Q: What does HISS give for Au_Co in cubic Laves phase Co2Ti (sublattice concentration 1/16) (remark: doubtful)?
A: The cell spin magnetic moment is 11.37 μB.